calcium-ferrite-type CaCo₂O₄, (111)-oriented surface, NSP calculation by DFT (r2SCAN) → surface energy 2.12 J/m2
Ba₃Ga₄O₉ (P1̄) by BSE on r2SCAN → linear dichroism of the O K edge 1.80 Mb, depth of the O K edge's first peak under the conduction band by the Bethe-Salpeter equation -0.1 eV
Ag₆(TeO₆)(O₂) (R3̄), (112̄3)-oriented surface by DFT (r2SCAN) → surface energy 0.58 J/m2
DyICl2 (C2/m) by r2SCAN+rVV10 → highest vibration at Γ, without the longitudinal shift 257 cm⁻¹, strongest Raman line between 120 and 400 cm⁻¹ 142 cm⁻¹, scattering efficiency of the strongest Raman line between 120 and 400 cm⁻¹ 136.9 10⁻⁹ per cm and steradian, share of the strongest Raman line between 120 and 400 cm⁻¹ in the spectrum's area 31 %, scattering efficiency of all the Raman lines between 120 and 400 cm⁻¹, longitudinal ones aside 273.5 10⁻⁹ per cm and steradian
Pt5ZnP (P4/mmm) by DFT (r2SCAN) → energy of formation -0.47 eV/atom
ilmenite-type sodium manganese trichloride by r2SCAN+U+rVV10 → energy of formation -1.81 eV/atom; vs observed: formation enthalpy = -214.5 kcal/mol (298 K, solution calorimetry)
ZnAlSbTe (R3m) by HSEsol → volume 28.4 Å³/atom
BiScO₄ (P2/c) by DFT (r2SCAN) → static permittivity 17.7